DFT results

* TiZnBaSe4 (P4/nbm): DFT-HSE06 theoretical energy band gap 2.63 eV
* Ca3Ba2Si4 (C2/m): DFT-HSE06 theoretical energy band gap 0.00 eV
* LiAg2SbSe4 (I-4): DFT-HSE06 theoretical energy band gap 1.17 eV
* Co3Tl2Br8 (C2/m): DFT-HSE06 theoretical energy band gap 3.08 eV
* RuSr3C4 (C2/m): DFT-HSE06 theoretical energy band gap 0.00 eV
* CrFr2Br4 (I4/mmm): DFT-HSE06 theoretical energy band gap 0.55 eV
* RhLa5Ge2 (Pbam): DFT-r2SCAN theoretical energy band gap 0.00 eV
* Cd3CaRb4Cl12 (Im-3m): r2SCAN+rVV10 theoretical energy band gap 3.48 eV
* VNb6Rb2Cl18 (R-3): DFT-HSE06 theoretical energy band gap 1.55 eV
* Mn2NiTe4 (Fd-3m): DFT-HSE06 theoretical energy band gap 0.00 eV
* MoBaNaN3 (C2/c): DFT-HSE06 theoretical energy band gap 2.07 eV
* Mn3FeP6O24 (R3): DFT-HSE06 theoretical energy band gap 0.00 eV
* Ag2BaP4 (Fddd): DFT-HSE06 theoretical energy band gap 0.00 eV
* Pt3PdS4 (P4_2/m): DFT-HSE06 theoretical energy band gap 1.26 eV
* Mn4Pm3CaO12 (Pm): DFT-HSE06 (remark: 4f levels left out) theoretical energy band gap 0.00 eV
* PdZnP2O7 (Imma): DFT-HSE06 theoretical energy band gap 2.06 eV